Simulation summary

| Formula | System | Functional | Remark | Result |
|---|---|---|---|---|
| cyclo[C(CHC)CCHCHCH]* → cyclo[C(CHC)CCCHCH]* + H* on Ru(0001) | - | harmonic transition-state theory on r2SCAN+rVV10//rev-vdW-DF2 | the same calculation in rev-vdW-DF2 missed its lab check on barriers | log10(k_1/s⁻¹), forward step, T = 200 °C 7.8; log10(k_1/s⁻¹), forward step, T = 300 °C 8.7; log10(k_1/s⁻¹), forward step, T = 400 °C 9.3; log10 of the reverse rate constant in s⁻¹ at 300 °C, per site at unit coverages 7.4 |
| the reaction MoCp2Cl2* + Al* → MoCp2Cl* + AlCl* on Mo(110) | - | harmonic transition-state theory on rev-vdW-DF2 | this method missed its lab check on barriers; further bonds break past the saddle | 200 °C forward rate constant per site at unit coverages, log10(k/s⁻¹) 12.3; 300 °C forward rate constant per site at unit coverages, log10(k/s⁻¹) 12.5; 400 °C forward rate constant per site at unit coverages, log10(k/s⁻¹) 12.6; log10 of the reverse rate constant in s⁻¹ at 300 °C, per site at unit coverages -13.7 |
| breakdown of Al(CH3)Cl2 already adsorbed on rhodium (111) into AlCl2* and CH3* | - | harmonic transition-state theory on RPBE//rev-vdW-DF2 | - | log10(k_1/s⁻¹), forward step, T = 200 °C 10.6; log10(k_1/s⁻¹), forward step, T = 300 °C 10.8; log10(k_1/s⁻¹), forward step, T = 400 °C 10.9; log10 of the reverse rate constant in s⁻¹ at 300 °C, per site at unit coverages 10.8; log10 of the reactive sticking probability at 300 °C -0.1 |
| reaction cyclo[CH(SiCl)CHCHCHCH]* → cyclo[CH(Si)CHCHCHCH]* + Cl* on Si-terminated C49-TiSi2(021) (axes a < c < b) | - | harmonic transition-state theory on RPBE//rev-vdW-DF2 | - | log10(k_1/s⁻¹), forward step, T = 200 °C 4.6; log10(k_1/s⁻¹), forward step, T = 300 °C 6.0; log10(k_1/s⁻¹), forward step, T = 400 °C 6.9; log10 of the reverse rate constant in s⁻¹ at 300 °C, per site at unit coverages 0.5 |
| O2(ad) → 2 O(ad) on Ir(111) (EtCp precoverage: 1.2 nm⁻²) | 1.61 nm² cell | harmonic transition-state theory on RPBE//rev-vdW-DF2 | - | log10(k_1/s⁻¹), forward step, T = 200 °C 11.0; log10(k_1/s⁻¹), forward step, T = 300 °C 11.4; log10(k_1/s⁻¹), forward step, T = 400 °C 11.6; log10 of the reverse rate constant in s⁻¹ at 300 °C, per site at unit coverages -5.9 |